Simulation summary

We ran HSE06-D3(BJ)//r2SCAN+rVV10 with a ωB97M-V cluster correction on the reaction O-H* + GeCl4 + H2O → O-GeCl3* + HCl + H2O (first ligand exchange) on α-cristobalite SiO2(101) slab with 4.9 single Si–OH groups per square nanometer of surface (simulation box cross-sectional area: 1.63 nm2) (remark: not checked against measurements) and found that its ΔE_coads, both molecules before reaction, negative if bound is -1.26 eV, its overall reaction energy ΔE (isolated reactants → isolated products) is -0.05 eV, its reaction energy ΔE from non-interacting reactants to adsorbed products, desorption not included is -0.68 eV and its combined desorption energy of both gaseous products is 0.63 eV.